Computed values

[PBEsol] monoclinic Hf1 O6 Sn1 Zn2 (P2₁/c): atomic volume = 11.1 Å^3/atom
[PET-OMat-S (machine-learned potential)] orthorhombic Au1 Ga1 Zr1 (Pnma): atomic volume = 18.5 Å^3/atom
[SevenNet-l3i5 (machine-learned potential)] rhombohedral Ba1 I6 Sr1 Tl2 (R3): atomic volume = 51.3 Å^3/atom
[MACE-MPA-0 (machine-learned potential)] monoclinic Fe1 Sc1 Si2 Zr1 (C2/m): atomic volume = 16.0 Å^3/atom
[HSE06] monoclinic Ag2 Au7 Cu1 (Pm): atomic volume = 17.1 Å^3/atom
[r2SCAN] monoclinic Ba1 Ga5 Rh2 (C2/m): atomic volume = 19.9 Å^3/atom
[PET-MAD-S 1.6 (machine-learned potential)] rhombohedral Ac4 Cl16 Cs1 K3 (R-3m): atomic volume = 31.9 Å^3/atom
[PBEsol] rhombohedral Cr1 Nb2 Ru3 (R-3m): atomic volume = 14.7 Å^3/atom